Calculated properties

Hf substituting for Sc in ScMnAsO (space group P4/nmm) (1 in 8) was studied in DFT-LDA (remark: doubtful: it includes the strain energy of another functional's geometry), where its substitution energy equals 0.3 eV. Within r2SCAN+D3(BJ), a two-dimensional (2D) nanosheet of VPtSe4 (space group C2/m, no. 12) (2 layers thick) is found to have an E_vac − E_CBM of 5.0 eV. Ti2NbTe6 (space group C2/m, no. 12) was studied in r2SCAN+D3(BJ), where its average distance d_avg from Ti to the 6 nearest atoms equals 2.762 angstrom. Zr2TaGe2 (space group P4/mbm, no. 127) was studied in hybrid DFT (HSE06), where its DOS near EF (about ±0.4 eV) equals 0.352 states/eV per atom. A (1 0 1)-oriented surface of Sr2Cu (space group I4/mcm, no. 140) (film 10.3 angstroms in thickness) was studied in r2SCAN+SOC, where its calculated energy band gap equals 0.0 eV. Within DFT (r2SCAN), substitutional Ni on the Ti site in L12 titanium trialuminide (space group Pm-3m, no. 221) (11.1% Ni doping) is found to have a DOS near EF (about ±0.4 eV) of 0.445 states/eV per atom. Within DFT (PBEsol), the (001) surface of Rb2PdH2 (space group I4/mmm) (12.7 Å film) is found to have an E_vac − E_CBM of 0.8 eV. Within HISS+SOC, a two-dimensional (2D) nanosheet of TeAsI (space group P21/m, no. 11) (3 layers thick) is found to have an E_vac − E_CBM of 4.4 eV.